crystal	case	theory	remark	result
dissociation step *CCHCHCHCCHCHC → *CHCHCCHCHCHC + *C on the (111) facet of Pt	-	r²SCAN+rVV10//rev-vdW-DF2	the same calculation in rev-vdW-DF2 missed its lab check	transition-state energy relative to the adsorbed reactant 1.36 eV
the reaction Si2H6* → SiH3SiH2* + H* on Si-terminated tetragonal WSi2(112) precovered with 4.0 N(CH3)2 per nm²	1.24 nm² cell	rev-vdW-DF2	this method missed its lab check on clean surfaces' barriers	transition-state energy relative to the adsorbed reactant 0.65 eV; reverse activation barrier from the separately adsorbed products 1.34 eV; transition-state energy referenced to the vapour-phase reactant 0.31 eV; coverage-induced shift of the transition-state energy from its clean-surface value, both relative to the gas phase 0.42 eV
reaction Al(CH3CH(CH2)CH3)(iPr-amd)* → Al(CH3CH(CH2)CH3)* + iPr-amd* on Al/Cu-terminated η2-CuAl(001) (axes b < c < a)	iPr-amd: N,N'-diisopropylacetamidinate	rev-vdW-DF2	this method missed its lab check	transition-state energy relative to the adsorbed reactant 0.97 eV
ZrBr3–H bond-breaking step ZrHBr3* → ZrBr3* + H* on Al-terminated D023-ZrAl3(110)	-	rev-vdW-DF2	this method missed its lab check	transition-state energy relative to the adsorbed reactant 0.66 eV